When Li2MnO2 (Immm) is calculated with DFT (PBEsol) (remark: not the ground state), the density of states within about 0.2 eV of the Fermi energy is 0.246 states/eV per atom, the DOS spin polarization near EF is -99.87 %, the Voigt–Reuss–Hill shear modulus is 56.95 GPa, the polycrystalline Young's modulus (Hill) is 143.0 GPa, the largest on-site spin moment is 2.485 μ_B and the Poisson's ratio from the Hill-averaged bulk and shear moduli is 0.256.
We ran DFT (PBE) on FeCrSi2 (P21) ([100] axis strained by +3%, remaining dimensions unchanged) and found that its density of states within about 0.2 eV of the Fermi energy is 0.756 states/eV per atom, its DOS spin polarization near EF is -26.86 % and its largest on-site spin moment is 0.733 μ_B.
We ran r2SCAN meta-GGA on HfNbB2 (Pmn21) and found that its density of states within about 0.2 eV of the Fermi energy is 0.316 states/eV per atom.
When tetragonal lanthanum carbide (I4/mmm) is calculated with WC, the density of states within about 0.2 eV of the Fermi energy is 0.326 states/eV per atom and the mean Fermi velocity ⟨vF⟩ is 7.584 10⁵ m/s.